Task: estimate the r2SCAN result for La₂Ni₄CuP₃ (P4̄m2, tetragonal).
Answer: volume 15.4 Å³/atom

Task: estimate the r2SCAN result for Sc₄TiGa₅ (P4/mmm, tetragonal).
Answer: formation energy -0.58 eV/atom